r2SCAN+rVV10 gives AsH3 adsorbed on 4H-SiC(0001), with one OH on each top Si atom (coverage 1.02 per nm², intact) (remark: an idealized termination) a shortest nonbonded As···O distance between adsorbate As and surface O of 3.21 Å and a maximum change in As–H bond length upon adsorption of 0.003 Å.